At the DFT (PBEsol) level, a Te_Ge center in alpha-Ge (charge +1, 1 unpaired electron) (remark: from a small supercell, whose images affect the defect strongly; the host's gap nearly or wholly closes in this functional) shows a stretching force constant between Te and Ge (the 3 nearest Ge) of 3.6 eV/Å² and a stretching force constant between Te and Ge (the 4th nearest Ge) of 4.2 eV/Å².